Calculations on VTaGe2 [R-3m] with MACE-MPA-0 (machine-learned potential) yield a bulk elastic modulus of 135 GPa.